compound & space group & system & theory & result \\
\hline
ZnPS3 & - & nanosheet & DFT-PBEsol & unit-cell edge length a 5.916 angstrom; b-axis length 6.043 angstrom; thickness between the outermost atoms 4.096 angstrom \\
B2 NiAl & Pm-3m & Hf substituting for Al, 12.5% Hf & DFT (r2SCAN) & unit-cell edge length a 2.911 angstrom; average bond length at the dopant site (8 nearest neighbors) 2.578 angstrom; change in cell volume per atom 5.043 % \\
VRh3 & Pm-3m & Cr substituting for V, 1 in 8 & DFT-PBEsol & unit-cell edge length a 3.753 angstrom; average bond length at the dopant site (12 nearest neighbors) 2.649 angstrom; change in cell volume per atom -0.159 % \\
SrCuCrAs2 & No. 119 & Sr-site Ba (Ba_Sr), 1 in 5 & DFT (r2SCAN) & unit-cell edge length a 4.074 angstrom; unit-cell edge length c 12.56 angstrom; average bond length at the dopant site (8 nearest neighbors) 3.390 angstrom; change in cell volume per atom 1.617 % \\
Ba2YZrO6 & No. 12 & O-site Cl (Cl_O) (5-fold site), 1 in 18 & DFT (r2SCAN) & unit-cell edge length a 10.74 angstrom; b-axis length 6.023 angstrom; unit-cell edge length c 6.115 angstrom; average bond length at the dopant site (2 nearest neighbors) 2.571 angstrom; change in cell volume per atom 2.978 % \\
InGaPSb & No. 156 & - & DFT (r2SCAN) & unit-cell edge length a 4.241 angstrom; unit-cell edge length c 6.991 angstrom \\
Ti2Co2NiSi4 & No. 164 & - & DFT (r2SCAN) & unit-cell edge length a 3.809 angstrom; unit-cell edge length c 9.815 angstrom; ρ 5.179 g/cm³; mean NN distance 2.324 angstrom; shortest interatomic distance 2.287 angstrom \\
La2ZnGe & No. 225 & - & DFT-PBEsol & unit-cell edge length a 7.371 angstrom \\